Computed values

When orthorhombic Ba2Au3Ga (Pmm2, orthorhombic) is calculated with PBEsol, the volume is 27.0 Å³/atom.